compound	space group	system	method	remark	result
tetragonal Pt6PbAl	P4/mmm	-	DFT (r2SCAN)	-	compression modulus 211 GPa
V2MoAl	P42/mmc	-	hybrid DFT (HSE06)	-	calculated E_gap 0.00 eV
tetragonal Pd2AuSn	P4/mmm	-	DFT (r2SCAN)	-	volume 16.9 Å^3/atom
monoclinic CsRbIn2Br4	C2	C2 ordering, 67% unlike pairs	PET-MAD-S 1.6 (machine-learned potential)	-	ΔE_f -1.47 eV per atom
tetragonal Zr6RuRh	I4/mmm	(001) in-plane biaxial strain of -2.4%	PET-MAD-S 1.6 (machine-learned potential)	-	strain energy 8.495 meV/atom; average in-plane stress (tensile positive) -2.584 GPa
AgBi2F8	C2/m	at 20 GPa	DFT (r2SCAN)	-	volume 11.0 Å^3/atom
orthorhombic CsTlCu2I4	I222	-	DFT (PBEsol)	-	direction-averaged hole mass m_h (harmonic mean) 5.683 m_0
tetragonal Tl2FeF5	P4/mmm	-	B1WC	-	maximum site-projected spin moment 4.241 μ_B
orthorhombic Sc2AuAg	Pmma	-	DFT (r2SCAN)	-	mass per unit volume 8.038 g/cc; mean nearest-neighbour distance 2.814 angstrom; a-axis length 5.115 angstrom; b lattice parameter 5.101 angstrom; unit-cell parameter c 6.251 angstrom; ⟨d⟩ from the Sc site to its 14 NNs 3.233 angstrom
cubic Ba2IrNiO6	Fm-3m	-	DFT (PBEsol)	-	ΔE_f -1.72 eV per atom
orthorhombic Fe5PdNi6	Cmmm	-	N12	-	density of electronic states g(E) within roughly 0.4 eV on either side of the Fermi level 0.924 states/eV per atom; DOS spin polarization near E_F -47.54 %; maximum site-projected spin moment 2.644 μ_B
orthorhombic Co2Ni3	Immm	-	DFT (PBEsol)	-	ΔE_f 0.00 eV per atom
orthorhombic Pd5In	Cmmm	sheared by +2.4% between the [010] and [100] axes	DFT (r2SCAN)	-	density of electronic states g(E) within roughly 0.2 eV on either side of the Fermi level 0.841 states/eV per atom; strain energy 2.267 meV/atom; shear stress τ 1.922 GPa
monoclinic Mg3Cd2S2Te3	Cm	-	PET-OMAD-S+D3(BJ) (machine-learned potential)	-	volume 28.0 Å^3/atom
LaSeCl	Pmmn	-	rev-vdW-DF2	without LO-TO splitting	highest optical phonon frequency at Γ 196 cm-1
orthorhombic Cu2ZnSnS4	Ama2	-	PET-OMat-S (machine-learned potential)	-	relative energy vs. I-42m ordering 71.50 meV/atom